Computed values

Compound & System & Method & Remark & Result \\
\hline
Al2SiO5/GaN(0001) interface & added Si atom (bonded to 3 N at 1.89 to 1.91 Å; 0.7 Å into the GaN from the interface at the Ga face (0001) of GaN) at a Ga dangling bond (backed by three N) with Si in place of the Ga (charge 0; 0.7 Å into the GaN from the interface at the Ga face (0001) of GaN) in a stack & PBEsol ΔSCF on HSE06 geometries & atoms' shifts narrowly missed their lab check; one small model of the interface; the frozen core made Si's shifts 12% too large in test molecules; includes this model's interface dipole & Si 2p CLS vs. mean BE inside defect-free a-Al2SiO5 -1.94 eV; ΔE_init(Si 2p) relative to the mean binding energy inside defect-free a-Al2SiO5 -0.60 eV; final-state shift ΔEFS(Si 2p) vs. the mean line inside a-Al2SiO5 without the defect -1.34 eV \\
In-Zn-O in the amorphous phase (In:Zn at. ratio 1:5) & Zn atom (bonded to 4 O; 3.89 Å from the defect) at two interstitial H from a split H2 (charge 0; as one H on metal and a hydroxyl; the metals nearest to either H are Zn at 1.6 Å, Zn at 2.4 Å, Zn at 2.5 Å, In at 2.6 Å and In at 2.7 Å) & HSE06 on r²SCAN geometries & such values missed their lab check; a learned potential made the glass; includes a lasting rearrangement of the glass; the sign means little, as η is near 1 & electric quadrupole interaction constant C_Q(⁶⁷Zn) 12.5 MHz \\
all-amorphous HfO2-on-InGaZnO4 stack & Hf atom (bonded to 6 O at 2.02 to 2.35 Å; bonded to the added O; 0.5 Å into the amorphous HfO2 from the interface) at interstitial O (charge 0; 0.5 Å into the amorphous HfO2 from the interface) in a stack & r²SCAN ΔSCF on HSE06 geometries & atoms' shifts narrowly missed their lab check; one small model of the interface; the frozen core made Hf's shifts 21% too large in test molecules & Hf 4f CLS vs. mean BE inside defect-free a-HfO2 0.42 eV \\
amorphous mixed oxide of indium, gallium and zinc in the atomic proportions 1:1:4 & O atom (bonded to 1 Ga and 3 Zn; 3.88 Å from the defect) at interstitial H (charge -1; as a hydroxyl; nearest metals Zn at 2.5 Å, Zn at 2.5 Å, Zn at 2.5 Å, Zn at 2.8 Å and Ga at 3.2 Å) & r2SCAN meta-GGA & such values missed their lab check; a learned potential made the glass; it may ionize in a larger cell; metals trap two of the electrons, and in HSE06 such forms are almost never as stable as charge +1 & ¹⁷O NMR quadrupolar coupling parameter C_Q 2.43 MHz; quadrupole asymmetry parameter η 0.73 \\